Compound	Space group	System	Theory	Remark	Result
SiHCl3 + CH3SH → SiCl3SCH3 + H2 (gas-phase protonolysis)	-	-	transition-state theory with Eckart tunneling on CCSD(T)//ωB97X-D3(BJ)	the same calculation in ωB97M-V missed its lab check on rates	log10 of the high-pressure-limit rate constant (cm³ molecule⁻¹ s⁻¹) at 100 °C -40.8; log10 of the high-pressure-limit rate constant (cm³ molecule⁻¹ s⁻¹) at 200 °C -35.4; log10 of the high-pressure-limit rate constant (cm³ molecule⁻¹ s⁻¹) at 300 °C -31.7; log10 of the high-pressure-limit rate constant (cm³ molecule⁻¹ s⁻¹) at 400 °C -29.1
rutile SnO2	P42/mnm	F on O's site next to In on Sn's site, in its lowest form at each charge	DD-r2SCAN	not checked against measurements	(0/+1) donor level above the valence band 0.87 eV; pressure coefficient of ε(+1/0) − EV -7 meV/GPa; rate of change with pressure of EC − ET for the (+1/0) level 61 meV/GPa